Calculated properties

| crystal | symmetry | case | functional | result |
|---|---|---|---|---|
| diamond cubic Si | - | Ga–vacancy defect pair (Ga(Si)–V(Si)), charge 0, spin 1/2, about Cs symmetry, nucleus: Si with 4 Si at 2.35 to 2.36 Å, 3.83 Å from the atom with the most spin, mean of 2 alike | r2SCAN on HSE06 geometries | net spin within the atom's Voronoi cell 0.036 electrons |
| 4H-SiC | - | Mg replacing Si, 4H polytype, charge -1, spin 1/2, on the quasi-cubic site of Si, about Cs symmetry, nucleus: C with 4 Si at 1.88 to 1.90 Å, 2.88 Å from the atom with the most spin, mean of 2 alike | r2SCAN on HSE06 geometries | net spin within the atom's Voronoi cell 0.063 electrons |
| monoclinic HfO2 | P21/c | Mo interstitial, charge -1, spin 1/2, about C1 symmetry, nucleus: Hf with 7 O at 2.03 to 2.26 Å, 3.59 Å from the atom with the most spin | HSE06 hybrid DFT | net spin within the atom's Voronoi cell 0.005 electrons; d-orbital spin population in the atom's PAW sphere 0.004 electrons |
| β-Si3N4 | P63/m | Cr on Si's site, charge +1, spin 1/2, about Cs symmetry, nucleus: Si with 4 N at 1.72 to 1.76 Å, 3.11 Å from the atom with the most spin, mean of 2 alike | DD-PBE0 on HSE06 geometries | net spin within the atom's Voronoi cell 0.003 electrons |
| alpha-quartz SiO2 | - | C interstitial, charge -1, spin 1/2, about C1 symmetry, nucleus: Si with 3 O at 1.62 to 1.63 Å and 1 C at 1.81 Å, 1.81 Å from the atom with the most spin, mean of 2 alike | DD-PBE0 on HSE06 geometries | net spin within the atom's Voronoi cell 0.033 electrons |